Compound, Space group, System, Theory, Cleavage energy [J/m²]
monoclinic BiSb3Te6, "Pm, no. 6", "nanosheet, 2 layers thick", PBE+D3(BJ), 0.46
beta-GaSe, -, "nanosheet, layer number N = 1", r2SCAN+D3(BJ), 0.25